DFT-r2SCAN gives Ca2CoC2N2 [C2/c, No. 15] a length of lattice vector a of 10.95 Å, a b lattice parameter of 7.292 Å and a unit-cell edge length c of 4.904 Å.
DFT (LDA) predicts that a neutral Te self-interstitial (Te_i) in Cd5Se4Te [I-4, No. 82] (30 atoms per supercell, pure elements as reference) (remark: doubtful: it includes the strain energy of another functional's geometry) has an energy of formation of 1.55 eV.
r²SCAN+rVV10 predicts that a (10-11) slab of La6Al7 [R-3m, No. 166] (5.0 Å thick layer) has a vacuum work function of 2.74 eV.
DFT-PBEsol gives SrIn2N2 [P63/mmc, No. 194] a directionally averaged hole effective mass (harmonic mean) of 0.114 m_0, a Hill shear modulus of 60.18 GPa, an E_VRH of 149.9 GPa, an elastic stiffness coefficient c11 of 189.8 GPa and an elastic stiffness coefficient c12 of 51.72 GPa.
DFT-PBEsol gives a (010) slab of SrAuP [Cmc21, No. 36] (11.5 Å thick layer) a vacuum work function of 3.92 eV.
DFT-r2SCAN gives the (11-20) surface of Fe2Co2Ni [R3m] (4.9 Å film) a net magnetic moment μ of 2.14 Bohr magnetons per atom.
DFT-PBEsol gives a neutral vacancy on the C sublattice (V_C) (next to 3 Al and 3 Ta) in Al4Ta2C5 [C2/m, No. 12] (33 atoms per supercell, pure elements as reference) an energy of formation of 1.03 eV.
DFT-r2SCAN predicts that the (010) surface of Pt2NiCuAl6 [Cm] (4.1 Å film) has a vacuum work function of 4.70 eV.